Crystal & Method & Magnetic moment per atom [Bohr magnetons per atom] \\
\hline
kesterite Ag₂ZnSiS₄ & r2SCAN+rVV10 & 0.00 \\